Computed values

Formula	System	Functional	Remark	Vacancy-mechanism activation energy referenced to Ti self-diffusion, ΔEm − Eb with Eb positive for attraction [eV]
Ga_Ti substitutional defect in amorphous Ru₅₀Ti₅₀	averaged over sites	r2SCAN	this method missed its lab check; a learned potential made the glass; only 1 site gave a value; sites were chosen for an easy hop of the host's atom	-0.11
Ge_Ti substitutional defect in amorphous TiSi	averaged over sites	PBEsol on r2SCAN geometries	not checked against measurements; a learned potential made the glass; some hops differ from the host atom's; only 2 sites gave a value; sites were chosen for an easy hop of the host's atom	-0.16
Pt_Ti substitutional defect in amorphous Ti₄₂Si₈N₅₀	averaged over sites	r2SCAN	not checked against measurements; a learned potential made the glass; some hops don't start from their lowest state; other atoms move most in some hops; some hops differ from the host atom's; only 2 sites gave a value; sites were chosen for an easy hop of the host's atom	0.28